Simulation summary

* VSn2S3Te2Se in Cm, in the unit cell of TaSn2S3Te2Se: rev-vdW-DF2 average nearest-neighbor distance 2.589 angstrom, average nearest-neighbor distance at the 6-coordinate V site 2.504 angstrom